According to r2SCAN+rVV10, the (10-1) LiAuSe2 surface [C2/m] has a surface energy per unit area of 0.35 J/m2.
At the HSE level, Zr2N2S [P63/mmc] shows a computed smallest direct gap of 2.64 eV.
At the r²SCAN level, the (100) Ba3SrO4 surface [Pm-3m] shows a surface energy per unit area of 0.41 J/m2.
At the r²SCAN level, CuAu-I-type Ga2SbAs shows a bulk modulus K of 61 GPa.